Computed values

At the HSE06@PBE level, HfSnPt2Se8 (P2/m) shows a calculated band gap of 0.8 eV.

At the evGW@r2SCAN level, KInP$_2$S$_7$ (C2) (at 0.5 GPa) shows a calculated band gap of 4.1 eV.